Calculated properties

DFT-r2SCAN gives the Mössbauer signal from 121Sb nuclei in tetragonal Hf5MnSb2 (No. 140) a Sb isomer shift relative to InSb of 2.24 mm/s, an e²qQ for Sb of -6.33 mm/s, a main component Vzz of the EFG tensor at Sb of 14.4 ×10²¹ V/m² and an EFG asymmetry parameter η at the Sb site of 0.82. DFT-r2SCAN gives the 121Sb Mössbauer spectrum of BaSrYSbO6 (F-43m) a Sb isomer shift relative to InSb of 8.61 mm/s and an e²qQ for Sb of 0.00 mm/s. r²SCAN+rVV10 predicts that the Mössbauer signal from 121Sb nuclei in orthorhombic Sr2BiSbSe5 (No. 36) has a Sb isomer shift relative to InSb of -7.15 mm/s, an e²qQ for Sb of 3.22 mm/s, a main component Vzz of the EFG tensor at Sb of -7.33 ×10²¹ V/m² and an EFG asymmetry parameter η at the Sb site of 0.16. DFT-r2SCAN gives the 121Sb Mössbauer spectrum of Sr3Ga3Ge2SbO14 (P321) a Sb isomer shift relative to InSb of 8.26 mm/s, an e²qQ for Sb of 1.92 mm/s, a main component Vzz of the EFG tensor at Sb of -4.39 ×10²¹ V/m² and an EFG asymmetry parameter η at the Sb site of 0.00. DFT-r2SCAN gives the Mössbauer signal from 121Sb nuclei in monoclinic Hf3TaSb (No. 12) a Sb isomer shift relative to InSb of 2.25 mm/s, an e²qQ for Sb of -4.64 mm/s, a main component Vzz of the EFG tensor at Sb of 10.6 ×10²¹ V/m² and an EFG asymmetry parameter η at the Sb site of 0.10. DFT-r2SCAN gives the Mössbauer signal from 121Sb nuclei in orthorhombic NbV2Sb (No. 40) a Sb isomer shift relative to InSb of 3.42 mm/s, an e²qQ for Sb of -1.34 mm/s, a main component Vzz of the EFG tensor at Sb of 3.06 ×10²¹ V/m² and an EFG asymmetry parameter η at the Sb site of 0.16. DFT-r2SCAN predicts that the Mössbauer signal from 121Sb nuclei in cubic MgNiRhSb (No. 216) has a Sb isomer shift relative to InSb of 3.49 mm/s and an e²qQ for Sb of 0.00 mm/s. DFT-r2SCAN gives the Mössbauer signal from 121Sb nuclei in monoclinic GaSbO3 (No. 9) a Sb isomer shift relative to InSb of -5.30 mm/s, an e²qQ for Sb of 15.29 mm/s, a main component Vzz of the EFG tensor at Sb of -34.9 ×10²¹ V/m² and an EFG asymmetry parameter η at the Sb site of 0.10. r²SCAN+rVV10 gives the Mössbauer signal from 121Sb nuclei in monoclinic AuSbSe3 (No. 12) a Sb isomer shift relative to InSb of -4.44 mm/s, an e²qQ for Sb of 5.59 mm/s, a main component Vzz of the EFG tensor at Sb of -12.7 ×10²¹ V/m² and an EFG asymmetry parameter η at the Sb site of 0.59. r²SCAN+rVV10 gives the 121Sb Mössbauer spectrum of K3SbS3 (P213) a Sb isomer shift relative to InSb of -2.33 mm/s, an e²qQ for Sb of 11.62 mm/s, a main component Vzz of the EFG tensor at Sb of -26.5 ×10²¹ V/m² and an EFG asymmetry parameter η at the Sb site of 0.00. DFT-r2SCAN gives the Mössbauer signal from 121Sb nuclei in monoclinic LiAc2SbO6 (No. 12) a Sb isomer shift relative to InSb of 8.14 mm/s, an e²qQ for Sb of 0.33 mm/s, a main component Vzz of the EFG tensor at Sb of -0.75 ×10²¹ V/m² and an EFG asymmetry parameter η at the Sb site of 0.45. DFT-r2SCAN predicts that the Mössbauer signal from 121Sb nuclei in cubic Ba2RhSbO6 (No. 225) has a Sb isomer shift relative to InSb of 8.52 mm/s and an e²qQ for Sb of 0.00 mm/s.